First-principles data

[r2SCAN on r2SCAN+rVV10 geometries] Si(100)-2×1 surface saturated with H–Si–Si–OH dimers, all oriented the same way within a row, Cl atom (bonded to In; one of 3 alike) of intact adsorbed InCl3, adsorption density 0.85 nm⁻² (remark: the surface is metastable, as it has a lower form): net Bader charge of the chlorine atom in the ground state = -0.57 e, highest minus lowest initial-state Cl 2p3/2 core-level shift (CLS) among like atoms = 0.23 eV
[HISS] α-GaN, tantalum interstitial defect, total magnetic moment 1 μB for q = +4 and 0 μB for q = +3, metastable configuration at q = +3 (remark: the same atoms are lower as another defect; an unsure charge correction; such values missed their lab check): photon energy of vertical emission on electron capture at charge +4, if radiative = 1.28 eV, vertical electron photoionization energy of the defect in charge state +3 = 4.04 eV, vertical optical ionization energy, hole to the valence band, initial charge state +4 = 2.78 eV